Calculated properties

| Compound | Case | Theory | Remark | Result |
|---|---|---|---|---|
| H interstitial near the interface of pseudomorphic In₀.₅Ga₀.₅P with GaAs(001) | d = 0.4 Å from interface 1 into GaAs, 1 P bond(s) for q = +1, 1 Ga bond(s) for q = -1 | DFT-HSE06 | one site in one model; this method missed its lab check | isotropic part of the 115In hyperfine tensor at the atom with the largest spin, charge state 0 2623.0 MHz |
| Ga vacancy near the interface of coherently strained In₀.₅Ga₀.₅As on InP(001) | distance from interface 1 into In₀.₅Ga₀.₅As = 8.1 Å, 4 bonds to As | DFT-HSE06 | one site in one model; the defect moves or rebonds away from this site; this method missed its lab check | isotropic part of the 115In hyperfine tensor at the atom with the largest spin, charge state +2 718.4 MHz |